Computed values

compound	space group	theory	E_f [eV/atom]
trigonal Hf3PtS3Se5	P3m1	PBE+D3(BJ)	-1.2